DFT results

crystal & space group & system & method & remark & result \\
\hline
amorphous In-Ga-Zn oxide (In:Ga:Zn = 4:1:1) & - & In atom (neighbours O at 2.13, 2.16, 2.20, 2.25 and 2.28 Å; H at 1.78 Å; nearest metal In at 3.21 Å; 1.78 Å from the defect) at an O vacancy holding two H (charge 0; as two H on metals; the missing O was bonded to 3 In; nearest metals In at 2.1 Å, In at 2.2 Å, In at 2.2 Å, In at 3.0 Å and In at 3.4 Å) & r2SCAN & not checked against measurements; a learned potential made the glass; with the core hole its sign may differ & In 1s XPS binding energy shift (initial-state approximation) referenced to the mean of all In sites in the defect-free film 0.03 eV; change in the atom's initial-state In 1s binding energy on introducing the defect 0.08 eV \\
Si–H hydrolysis step for Si(SiH$_3$)(OH)$_2$-H in water, facilitated by H$_3$PO$_4$ (silicon cluster model) & - & 1 M etchant, 3 more waters treated explicitly, associative channel & PBE0-D3(BJ)/SMD//B3LYP-D4 & this method missed its lab check; the change with temperature is unreliable & log10 k (Eyring, per bond, k in s⁻¹, 80 °C, 1 M etchant) -0.4; log10 k (Eyring, per bond, k in s⁻¹, 160 °C, 1 M etchant) 0.2 \\
CpZr(NMe2)3 adsorbed on clean Al(111) & - & adsorbed as the whole molecule, 0.91 per square nanometre & r²SCAN+rVV10 & partly dissociated, with a bond stretched by over 18%; some Bader basins are ill defined & Bader net charge on the adsorbed molecule or its fragments -0.67 e \\
rhombohedral InSe & - & point defect $\mathrm{Pd_{i}}$ & r²SCAN+rVV10 with HSE06 band edges & a lower state may be missing; less sure for a partly filled d or f shell & (0/+) donor level above the valence band 0.15 eV; (0/+) donor level below the conduction band 1.00 eV \\
clean β-Si$_3$N$_4$(10$\bar{1}$0) slab & - & intact adsorbed NH3, surface coverage 0.76 nm⁻² & r²SCAN on r²SCAN+rVV10 geometries & - & change in vacuum level on adsorption (after minus before) -1.38 eV \\
PtSSe/PtS$_2$ heterobilayer (top/bottom) in AbC/BaC stacking, upper layer Se-Pt-S bottom to top & - & stacking listed bottom to top, anions in uppercase, layers strained to a common in-plane lattice constant & r²SCAN+rVV10 & not checked against measurements & energy of the top of the valence band measured from the vacuum level on the upper side, at 0.23 of the distance from Γ to K -6.556 eV; VBM weight on layer 1 from the bottom 22 %; VBM weight on layer 2 from the bottom 78 %; energy of the conduction band bottom at 0.50 of the Γ-to-M distance, measured from the vacuum level above -5.376 eV; fraction of the CBM state localized on layer 1 from the bottom 81 %; fraction of the CBM state localized on layer 2 from the bottom 19 % \\
Mo & Im$\bar{3}$m & Ni_Mo + C_i defect complex, 3.59 Å pair in a 108-site cell, 2 host atoms common to both first shells, C–Mo coordination number 6 & r2SCAN & not checked against measurements; the interaction reaches far, so further shells and periodic images may matter & binding energy (positive for attraction) 0.129 eV \\
bare MgO(100) & - & surface Mg atom (bonded to 5 O, and to C of the adsorbate; 0.2 Å above the adsorbate-free surface's top heavy atom) beside intact adsorbed hexafluorobutadiene, coverage 0.71 per nm² & r²SCAN on r²SCAN+rVV10 geometries & at best metastable, as a reacted form is lower & Bader charge on Mg in the ground state 1.67 e; Bader charge of Mg with the core hole (hole charge included) 2.21 e \\
interstitial O in the SiO$_2$/Si(001) interface region & - & 7.0 Å into the Si from interface 1, bonded to 2 Si at charge 0 & HISS & one site in one model; shallow levels aren't counted & charge state stable for all Fermi levels in the Si band gap 0.00 e \\
amorphous In-Ga-Zn oxide (In:Ga:Zn = 1:3:6) & - & O atom (bonded to 1 Ga and 3 Zn; 2.46 Å from the defect) at an O vacancy with one H 4.0 Å away (charge -1; as H on metal; the missing O was bonded to 2 Ga and 2 Zn; the metals nearest to the vacant site are Ga at 1.3 Å, Zn at 1.8 Å, Zn at 2.0 Å, Zn at 3.1 Å and Ga at 3.6 Å) & r2SCAN & not checked against measurements; a learned potential made the glass; metals trap two of the electrons, and in HSE06 such forms are almost never as stable as charge +1; includes a lasting rearrangement of the glass; without the cell's charged background, about 0.2 eV higher per unit of positive charge; with the core hole its sign may differ & O 1s XPS binding energy shift (initial-state approximation) referenced to the mean of all O sites in the defect-free film -0.20 eV; change in the atom's initial-state O 1s binding energy on introducing the defect -0.37 eV \\
clean Pt(111) & - & ordered monolayer of the phosphonic acid C12H27O3P (R-PO(OH)2 → RPO3* + H2, R = dodecyl), areal density 5 nm⁻², 1-molecule supercell & rev-vdW-DF2 & this kind of calculation missed its lab check; such changes were mostly too negative & ΔWF upon coating -1.78 eV \\
an O vacancy near the interface of SiO2 on Si0.75Ge0.25(001) strained to Si & - & 2.0 Å into the amorphous SiO2 from interface 1, total charge 0, reaction: Si-Si + HCl → Si-Cl + H-Si & r²SCAN + harmonic transition-state theory & one path at one site in one model; may include a change elsewhere in the stack; only H's modes are counted; no tunnelling; not checked against measurements & ratio of forward rate constants for H and D, k$_f$(H)/k$_f$(D), at 125 °C 2.5; ratio of forward rate constants for H and D, k$_f$(H)/k$_f$(D), at 400 °C 1.9; kinetic isotope effect on the reverse rate constant, k$_H$/k$_D$, at 125 °C 2.7; kinetic isotope effect on the reverse rate constant, k$_H$/k$_D$, at 400 °C 1.9 \\
PtAl$_2$ & Fm$\bar{3}$m & vacancy-assisted Sc migration, substituting for Al, as a complex with a vacant Al site & optB86b-vdW on r²SCAN geometries & not checked against measurements & impurity–vacancy binding energy (positive if attractive) 0.17 eV \\
wurtzite AlN & P6$_3$mc & $\mathrm{V_{N}}$-$\mathrm{Hf_{Al}}$ associate, net magnetization 0 μB (q = +2), 1 μB (q = +1) & r2SCAN & the pair isn't bound at some charges; from an extrapolated curve; such barriers missed their lab check, and real ones can be far lower & ΔE$_b$ for electron capture, q = +2 (classical, from potential energy curves along the configuration coordinate) 1.28 eV \\
a single W adatom on Ta(110) under 1.5% of biaxial tension & - & - & PBEsol & the same calculation in r2SCAN+rVV10 missed its lab check on metal adatoms & adsorption energy referenced to the isolated gas-phase atom (negative if bound) -7.350 eV \\
amorphous In-Ga-Zn-O (In:Ga:Zn = 2:1:1) & - & O atom (bonded to 1 In and 2 Ga; 3.18 Å from the defect) at an O vacancy with one H 2.2 Å away (charge -1; as H on metal; the missing O was bonded to 1 In and 2 Ga; the metals nearest to the vacant site are Ga at 1.0 Å, Ga at 1.8 Å, In at 2.7 Å, In at 3.0 Å and Zn at 3.4 Å) & r2SCAN & not checked against measurements; a learned potential made the glass; metals trap two of the electrons, and in HSE06 such forms are almost never as stable as charge +1; without the cell's charged background, about 0.2 eV higher per unit of positive charge; with the core hole its sign may differ & O 1s XPS binding energy shift (initial-state approximation) referenced to the mean of all O sites in the defect-free film -0.29 eV; change in the atom's initial-state O 1s binding energy on introducing the defect -0.25 eV \\